Simulation summary

| compound | symmetry | system | functional | remark | result | expt. |
|---|---|---|---|---|---|---|
| rhombohedral VWCN | R3m | (11-20) surface plane, 4.5 Å thick | r2SCAN+rVV10 | doubtful: it includes the strain energy of another functional's geometry | surface energy 2.88 J/m2 | - |
| beta-NaS | P63/mmc | neutral S vacancy, 32-atom cell, Na-rich | PET-OMat-S (machine-learned potential) | - | defect formation energy -0.98 eV | - |
| Mg4SeTe3 | Cm | (010) surface, 9.0 Å film | DFT (LDA) | - | calculated smallest direct gap 2.539 eV | - |
| orthorhombic AlGaB2N2As2 | Pmm2 | - | PBE+D3(BJ) | - | energy of mixing from AlBNAs and GaBNAs in the P-6m2 structure -1.186 meV/atom | - |
| orthorhombic TiSi2 (titanium disilicide) | Immm | (010) surface plane, 8.5 Å thick | DFT-PBE | - | mean distance to the nearest neighbour 2.610 Å; distance between the film's outermost nuclei 6.903 Å; shortest distance between two atoms 2.566 Å | - |
| trigonal YAgGe | P31m | gallium replacing germanium (next to 3 Ag and 6 Y), 1/9 substitution | DFT-PBEsol | - | substitution energy 0.70 eV | - |
| orthorhombic Ga2AlN3 | Imm2 | (010) surface plane, 9.5 Å thick | DFT-PBE | - | ionization energy 5.83 eV | - |
| monoclinic indium monoselenide | - | freestanding sheet, 2-layer slab | r2SCAN+D3(BJ) | - | mean electron mass 0.35 m_e | - |
| monoclinic Cu4InGa3O8 | P2/m | tin replacing gallium (site 1 of 3), 1/6 substitution | rev-vdW-DF2 | - | calculated gap between filled and empty levels 0.000 eV | - |
| zinc-blende Si0.5Ge0.5 | - | (110) surface plane, hydrogen-terminated film, 3.9 Å thick | HSE06@PBE | - | calculated band gap 2.86 eV | Si0.5Ge0.5 (alloy, amorphous): optical gap = 1.43 eV (film, hydrogenated a-Si,Ge:H, about 50 at.% Ge, magnetron sputtered, Tauc plot) |
| hexagonal AgAl | P-6m2 | (11-20) surface plane, 4.4 Å thick | WC | doubtful | density of states within about 0.2 eV of the Fermi level 0.507 states/eV per atom | - |
| monoclinic PtSSe | C2/m | freestanding sheet, 3-layer slab | optB86b-vdW | - | calculated smallest direct gap 0.681 eV | - |